Calculations on AsN₂SZr₄ (112̄0) [P6̄m2, hexagonal] (5.1 Å slab) with HSE06 hybrid DFT yield a DOS near EF (about ±0.2 eV) of 0.242 states/eV per atom.
Calculations on Al₂NiY [Cmcm, orthorhombic] with DFT (PBEsol) yield a DOS near EF (about ±0.4 eV) of 0.471 states/eV per atom, a Hill-averaged shear modulus GH of 59.81 GPa, an E_Hill of 149.0 GPa, a Poisson's ratio (Hill) of 0.246, an isotropic aggregate VP of 6.066 km s⁻¹ and an isotropic aggregate VS of 3.522 km s⁻¹.
Calculations on a B_C center in C₄CoLiO₄ [P4̄3m, cubic] (B doping level: 25%) with DFT (PBEsol) yield a net spin magnetization integrated over the cell of 0.969 Bohr magnetons and a largest atomic spin magnetic moment of 0.399 Bohr magnetons.
With PET-OMAD-S (machine-learned potential), we obtain for a P_Ga⁰ center (site 3 of 5) in Ga₅N₃P₂ [R3m, rhombohedral] (supercell size: 30 atoms, reference: pure elements) a defect formation enthalpy ΔHf of 0.8 eV.
With DFT (PBEsol), we obtain for K3Na3Bi2 [Cm] a volume per atom of 37 Å³ per atom.
Calculations on a V_B⁰ center in BHO₄Zn₂ [P2₁, monoclinic] (supercell size: 32 atoms) with DFT (PBEsol) yield a net spin magnetization integrated over the cell of 1 Bohr magnetons and a largest atomic spin magnetic moment of 0.527 Bohr magnetons.
Calculations on the (11-20) surface of Cr3N [P6322] (9.2 Å film) with HSE12s yield a workfunction of 3.6 eV.
With DFT-LDA, we obtain for the (110) surface of Mg2ZnN2 [I4/mmm] (6.6 Å film) an EA of 3.6 eV.
With HSE06 hybrid DFT, we obtain for a V_F⁰ center (site 2 of 3) in F₇FrY₂ [Cmmm, orthorhombic] (supercell size: 30 atoms, reference: pure elements) (remark: doubtful: it includes the strain energy of another functional's geometry) a defect formation enthalpy ΔHf of 6.8 eV.
With r2SCAN meta-GGA, we obtain for Cs₂F₆Tc (112̄0) [P3̄m1, trigonal] (9.3 Å slab) a workfunction of 4.2 eV.
With r2SCAN+D3(BJ), we obtain for PdRh₄ (0 0 1) [Immm, orthorhombic] (6.7 Å slab) an E_surf of 3.1 J m-2.
Calculations on CuHfPd (1 1 0) [P4/mmm, tetragonal] (7.1 Å slab) with vdW-DF-C09 (remark: doubtful: it includes the strain energy of another functional's geometry) yield an E_surf of 2.1 J m-2.